Simulation summary

Crystal  Case  Theory  Remark  Isotropic ⁶⁹Ga hyperfine coupling [MHz]  Principal ⁶⁹Ga hyperfine value (smallest in size) [MHz]  Principal ⁶⁹Ga hyperfine value (middle in size) [MHz]  Principal ⁶⁹Ga hyperfine value (largest in size) [MHz]
amorphous ternary oxide containing gallium and zinc in a mole ratio of 1 to 1  Ga atom (neighbours O at 1.81, 1.86, 1.87 and 1.92 Å; nearest metal Ga at 3.04 Å; 4.73 Å from the defect) at an O vacancy holding one H (charge 0; as H on metal; the missing O was bonded to 1 Ga and 3 Zn; nearest metals Zn at 1.8 Å, Zn at 1.9 Å, Ga at 1.9 Å, Ga at 2.9 Å and Zn at 3.0 Å)  LAK on r²SCAN geometries  not checked against measurements; a learned potential made the glass; it may ionize in a larger cell; the isotropic part lacks core polarization; this form is never the stable one in HSE06  116  114  114  120